Calculated properties

compound, symmetry, system, functional, remark, result
CuGdLaO₄, No. 63, -, r²SCAN, -, N(E) within ~0.4 eV of EF 0.115 states/eV per atom; spin polarization P close to the Fermi level 2.98 %; maximum atom-resolved spin moment 6.837 μB
LuY2Ni3Sb3, P3m1, -2% uniaxial strain along [11-20], GGA-PBE, -, ⟨ε⊥⟩ 0.537 %
CdMnS₂, No. 8, "ε_[010] = -0.8%, uniaxial", GGA-PBEsol, -, cell volume per atom 22 Å³ per atom
spinel Ge₃N₄, -, -, WC, doubtful: it includes the strain energy of another functional's geometry, total-energy difference E − E_P63/m 53.00 meV per atom
AlAs₂B₂P, No. 156, -, MACE-MPA-0 (machine-learned potential), -, G_Hill 45.40 GPa; aggregate Young's modulus Y (VRH) 116.1 GPa; second-order elastic constant C11 148.6 GPa; second-order elastic constant C12 50.05 GPa; second-order elastic constant C13 49.98 GPa; second-order elastic constant C33 194.0 GPa
AlB2P3, Cmcm, -, PET-OMat-S (machine-learned potential), doubtful: it includes the strain energy of another functional's geometry, formation energy 0.1 eV atom⁻¹
Ag₂Sn₂SrZr, No. 160, -1.6% (0001) biaxial strain, MACE-MPA-0 (machine-learned potential), -, strain energy 4.213 meV per atom; mean in-plane stress σ∥ (positive = tensile) -1.639 GPa
AuAlO2, P3m1, -, GGA-PBEsol, -, Fermi-surface average of vF 1.476 10⁵ m/s